Simulation summary

| Crystal | Symmetry | Case | lab value | Theory | Result |
|---|---|---|---|---|---|
| K₃Al₂V₃O₁₂ | Ia-3d | - | - | DFT-r2SCAN | magnetic moment 0.00 Bohr magnetons per atom |
| PtCuInSn | P3m1 | - | - | DFT-PBEsol | formation energy per atom -0.29 eV/atom |
| CaBe2P2 | P-3m1 | temperature: 300, carriers: holes, doping: 19 | - | DFT-r2SCAN | high-frequency dielectric constant used as input to AMSET 8.6; DC dielectric constant specified in the AMSET settings 14.2; effective polar phonon energy 48 meV; P-wave modulus (AMSET input) 173 GPa |
| Mn₂FeB₄ | Immm | - | - | DFT-PBEsol | phonon contribution to the resistivity at T = 300 K along the best-conducting axis 56.63 micro-ohm cm; average phonon-limited current spin polarization 45 %; abs(mean current spin polarization), e–ph scattering only 45 %; maximum spin polarization of the phonon-limited current over all directions 54 % |
| Na₂TiWO₆ | P-1 | - | - | DFT-HSE06 | formation energy per atom -2.46 eV/atom |
| CaGa₂F₆ | P2₁/c | - | - | DFT-r2SCAN | formation energy per atom -3.08 eV/atom |
| Ga₃O₃(AsO₄) | R3m | - | - | DFT-HSE06 | formation energy per atom -1.73 eV/atom |
| NaLiHg2 | P4/mmm | - | - | DFT-r2SCAN | formation energy per atom -0.31 eV/atom |
| LuSeCl | Pmmn | - | - | r2SCAN+rVV10 | hole effective mass in the heaviest direction 37.59 m₀; vertical energy spacing from the valence band edge to the next band below 0.38 eV; minimum CB to CB+1 separation ΔE_min around the CBM 0.00 eV; minimum splitting between the top two valence bands near the VBM 0.30 eV; minimum in-plane me* 0.84 m₀; in-plane electron effective mass anisotropy ratio (max/min) 1.2 |
| La₂C₃ | C2/m | - | La2C3 (I-43d): electron–phonon coupling constant 1.4 (specific heat) | linear response in PBEsol | λ 0.68 |
| Cu₃NbO₄ | Cmmm | - | - | r2SCAN+rVV10 | magnetic moment 0.00 Bohr magnetons per atom |
| K₃TaTe₂Se₂ | Fmm2 | - | - | r2SCAN+rVV10 | mass density 4.20 g/cm3; ΔE vs. competing phases 3 meV atom⁻¹; cohesive energy per atom 3.81 eV/atom |
| TiSb | P6/mmm | - | - | DFT-r2SCAN | phonon contribution to the resistivity at T = 300 K along the best-conducting axis 32.19 micro-ohm cm; ρ_max/ρ_min over crystal directions 1.95; r2SCAN electron-phonon resistivity at 77 K in the Ziman approximation 5.55 micro-ohm cm; r2SCAN phonon-limited TCR at 300 K 0.37 % per K; Drude relaxation time at 300 K (r2SCAN) 13.0 fs; intraband plasma energy at the r2SCAN level 3.13 eV |
| NaLiI₂ | Pmc2₁ | - | - | r2SCAN+rVV10 | mass density 3.16 g/cm3; ΔE vs. competing phases 60 meV atom⁻¹; cohesive energy per atom 2.77 eV/atom |
| Ba₂Pd₄Sb₂S | P-3m1 | - | - | DFT-r2SCAN | flat-surface solar absorptance 51 %; localized surface plasmon resonance quality factor −ε1/ε2 at 633 nm 0.14; reflectance at 633 nm 50 %; visible light transmission (VLT) at 10 nm film thickness 52 %; polarization-dependent reflectance difference (633 nm) 4 points; mean imaginary relative permittivity ε″ due to interband transitions in the 800–2500 nm range 18.1 |
| Tl₇Se₈ | Fm-3m | - | - | DFT-r2SCAN | r2SCAN logarithmically averaged phonon energy ħω_log 7.1 meV; defect-free London length λL with the r2SCAN functional 59 nm; intrinsic coherence length ξ0 from r²SCAN 117 nm; Fermi-surface variation of the superconducting energy gap Δ calculated with r2SCAN 28 %; λ⟨ω²⟩ (r2SCAN) 84 meV² |